Crystal  Symmetry  System  Functional  Result
hexagonal InTe  P6_3/mmc  atomically thin sheet, 1-layer  r²SCAN+D3(BJ)  nearest-neighbor distance averaged over all atoms 2.814 angstrom; vertical distance between the top and bottom atoms 5.542 angstrom; a 4.312 angstrom
HfTa2Si6  C222  (001) surface, 6.6 Å film  DFT-r2SCAN  nearest-neighbor distance averaged over all atoms 2.567 angstrom; height difference between the highest and lowest nuclei in the film 4.545 angstrom; closest atom–atom distance 2.536 angstrom
FeNiB2  -  (010) film, about 9 Å thick (on the ordered crystal's own axes), with Mn for the outermost Fe  DFT-PBEsol  nearest-neighbor distance averaged over all atoms 1.925 angstrom; vertical distance between the top and bottom atoms 7.519 angstrom; distance from a substituted site to the nearest host atom in the film 2.096 angstrom
CoCrS2Br2  Pmm2  sheet, 2 layers  rev-vdW-DF2  nearest-neighbor distance averaged over all atoms 2.347 angstrom; vertical distance between the top and bottom atoms 13.50 angstrom; mean layer spacing 7.971 angstrom
tetragonal LaC2 (110) surface  -  11.2 Å thick film  DFT-PBE  nearest-neighbor distance averaged over all atoms 1.745 angstrom; height difference between the highest and lowest nuclei in the film 8.471 angstrom; closest atom–atom distance 1.290 angstrom
Cu2Sb-type MnAlGe (001) surface  P4/nmm  5.8 Å thick film  DFT-PBEsol  nearest-neighbor distance averaged over all atoms 2.599 angstrom; height difference between the highest and lowest nuclei in the film 3.654 angstrom; closest atom–atom distance 2.571 angstrom
hexagonal TaNbC2 (11-20) surface  P-6m2  7.6 Å thick film  DFT-PBE  nearest-neighbor distance averaged over all atoms 2.143 angstrom; height difference between the highest and lowest nuclei in the film 5.980 angstrom; closest atom–atom distance 2.033 angstrom
orthorhombic CuS2 (100) surface  Pnnm  9.4 Å thick film  DFT-PBE  nearest-neighbor distance averaged over all atoms 2.154 angstrom; height difference between the highest and lowest nuclei in the film 8.692 angstrom; closest atom–atom distance 2.045 angstrom